{"formula": "fcc Ir(111) / Mo-terminated A15 Mo3Si(001) junction", "case": "listed from the bottom up, matched at 15:4 surface cells, strained by up to 1.1%, each crystal's close-packed rows turned from the last one's by 14°", "xc": "r2SCAN + Landauer transport", "remark": "this method missed its lab check on sharp joins of pure metals; an idealized interface; may not be converged", "AR [fΩ m²]": 1.45, "1 − T̄ for electrons incident from the lower Ir (T̄ = mean transmission probability) [%]": 77.4, "mean electron reflection probability, upper Mo3Si side [%]": 46.9, "Landauer G/A [×10¹⁵ S/m²]": 0.4292}
{"formula": "fcc Cu(111)/B/fcc Cu(111) junction with 7.5 B atoms per nm²", "case": "listed from the bottom up, close-packed rows parallel, the two leads aligned", "xc": "LAK + Landauer transport", "remark": "the same calculation in r2SCAN missed its lab check on sharp joins of pure metals; an idealized interface", "AR [fΩ m²]": 0.369, "electron reflection coefficient R (mean) [%]": 29.2, "Landauer G/A [×10¹⁵ S/m²]": 0.7914}
{"formula": "fcc-Rh(111)/CsCl-structured RuSi(110) heterointerface", "case": "listed from the bottom up, matched at 15:8 surface cells, strained by up to 1.1%, close-packed rows parallel", "xc": "LAK + Landauer transport", "remark": "the same calculation in r2SCAN missed its lab check on sharp joins of pure metals; an idealized interface", "AR [fΩ m²]": 3.52, "1 − T̄ for electrons incident from the lower Rh (T̄ = mean transmission probability) [%]": 91.0, "mean electron reflection probability, upper RuSi side [%]": 50.7, "Landauer G/A [×10¹⁵ S/m²]": 0.2011}
{"formula": "Σ19 (532)[-111] symmetric tilt grain boundary in L12 Al3Sc", "xc": "PBEsol + Landauer transport", "remark": "the same calculation in r2SCAN missed its lab check on pure metals' clean boundaries", "AR [fΩ m²]": 2.32, "electron reflection coefficient R (mean) [%]": 56.8, "Landauer G/A [×10¹⁵ S/m²]": 0.2448}
{"formula": "hcp Ru(0001) / 15.9 O atoms per nm² / fcc Rh(111) junction", "case": "listed from the bottom up, strained by up to 0.3%, close-packed rows parallel", "xc": "r2SCAN + Landauer transport", "remark": "this method missed its lab check on sharp joins of pure metals; an idealized interface; it has moments that may be an artifact", "AR [fΩ m²]": 0.804, "1 − T̄ for electrons incident from the lower Ru (T̄ = mean transmission probability) [%]": 56.0, "mean probability of electron backscattering into the upper Rh for incidence from that side [%]": 65.3, "Landauer G/A [×10¹⁵ S/m²]": 0.7543}
{"formula": "the Σ83 (735)[11-2] symmetric tilt grain boundary in CsCl-type RhAl", "xc": "LAK + Landauer transport", "remark": "the same calculation in r2SCAN missed its lab check on pure metals' clean boundaries", "AR [fΩ m²]": 3.58, "electron reflection coefficient R (mean) [%]": 59.3, "Landauer G/A [×10¹⁵ S/m²]": 0.1659}
{"formula": "Ru-on-Al substitutional defect at a CsCl-type RuAl asymmetric grain boundary (Σ27, 35.4°, (1 -4 1)/(-11 -4 5))", "case": "lowest arrangement found, 3.53 antisite atoms per nm²", "xc": "LAK + Landauer transport", "remark": "the same calculation in r2SCAN missed its lab check on pure metals' clean boundaries; without spin, though a magnetic state lies lower", "AR [fΩ m²]": 1.89, "mean reflection coefficient for electrons arriving from the (1 -4 1) grain [%]": 70.9, "mean reflection coefficient for electrons arriving from the (-11 -4 5) grain [%]": 71.9, "Landauer G/A [×10¹⁵ S/m²]": 0.3787}
{"formula": "the (116)[1-10] symmetric tilt grain boundary in C11b WSi2", "xc": "PBEsol + spin-orbit coupling + Landauer transport", "remark": "the same calculation in r2SCAN missed its lab check on pure metals' clean boundaries; sensitive to the cell, as the crystal has few channels", "AR [fΩ m²]": 3.89, "electron reflection coefficient R (mean) [%]": 38.8, "Landauer G/A [×10¹⁵ S/m²]": 0.09970}